First-principles data

As4CaNiPdSr (space group No. 1)
functional: r2SCAN
mean interatomic distance between calcium and its 15 nearest neighbouring atoms: 3.321 angstrom